First-principles data

1. reaction Mo(N(CH3)2)4* → Mo(CH3NCH2)(N(CH3)2)3* + H* on Mo/Si-terminated tetragonal MoSi2(110): r²SCAN+rVV10//rev-vdW-DF2 (remark: the same calculation in rev-vdW-DF2 missed its lab check) activation energy from the adsorbed reactant 0.70 eV, TS energy vs. gas-phase reactant -3.66 eV
2. a shorted capacitor of wurtzite AlN (0001) between Pt(111) electrodes, 8 cation planes thick, fcc Pt strained to fit the film, single domain, with 1/3 O added for each outermost cation at its top interface, polarized toward the top interface: RPBE on r²SCAN+rVV10 geometries (remark: not checked against measurements; an electrode reconstructed; an interface reacted) normal component of the electric field within the film (negative if directed against the polarisation) -6.9 MV/cm
3. Cl-substituted rutile GeO$_2$ (P42/mnm) ([Cl] = 7.5×10²⁰ cm⁻³, 1.04% of O sites), neutral dopants in a periodic supercell, undoped r2SCAN lattice parameters, without SOC: LAK on r²SCAN geometries (remark: the same calculation in HSE06 missed its lab check) calculated change in the gap between the host-like VBM and CBM on doping -0.005 eV
4. splitting of surface-bound AlH(CH$_3$)$_2$ into surface-bound Al(CH$_3$)$_2$ and H on the Al/Ir-terminated (110) face of IrAl already carrying 3.9 adsorbed aluminum atoms per square nanometer, cell cross-section 1.02 nm^2: r²SCAN+rVV10//rev-vdW-DF2 (remark: the same calculation in rev-vdW-DF2 missed its lab check on clean surfaces' barriers; the clean surface was searched harder than the layer; no saddle was found on the path; the clean surface's value is doubtful) change in peak energy of the proposed reaction pathway from the clean surface, both referenced to the gas phase 1.20 eV